Calculated properties

Si2CO6 in #5, at 2.5 GPa / LDA / theoretical direct band gap: 6.485 eV
MgZn2S2Se in #156 / PBE / theoretical direct band gap: 1.850 eV
SrCl2 in P42/mnm, on the lattice of CaCl2 / PW91 / theoretical direct band gap: 5.775 eV; vs experiment: unstrained SrCl2 (Fm-3m): band gap 7.5 eV
HfSnS2Se2 in P3m1, -1.2% biaxial strain in the (0001) plane / GW (G0W0 from LDA) / theoretical direct band gap: 1.702 eV
HfZr3S8 in #121 / HSE06@PBE / theoretical direct band gap: 2.203 eV
Mg2CdZnSe4 in #6 / PBE / theoretical direct band gap: 1.429 eV
smithsonite (ZnCO3), at 15 GPa / optB88-vdW / theoretical direct band gap: 4.768 eV
YLuSi2O7 in #5 / HSE06@PBE / theoretical direct band gap: 6.796 eV
Cs2Tl2BrCl5 in I4mm, -1.2% uniaxial strain along [100] / HSE06@PBE / theoretical direct band gap: 1.981 eV
CdZnTe2 in #31 / r2SCAN / theoretical direct band gap: 1.367 eV
ZnSiN2 in R-3m, -2% biaxial strain in the (0001) plane / rSCAN / theoretical direct band gap: 3.538 eV
ScGe2SbTe5 in #156, +3% biaxial strain in the (0001) plane, other dimensions held / HSE06 / theoretical direct band gap: 0.751 eV
LaAgOS in P3m1, +0.8% biaxial strain in the (0001) plane / HSE06@PBE / theoretical direct band gap: 1.367 eV
vacancy-ordered double perovskite Rb2PdI6 / HSE06+D3(BJ) / theoretical direct band gap: 0.392 eV
Y2InGaO6 in P-6m2, -1% uniaxial strain along [1-100] / PBEsol / theoretical direct band gap: 2.606 eV
zinc-blende BeS in F-43m / GW (G0W0 from PBE) / theoretical direct band gap: 7.161 eV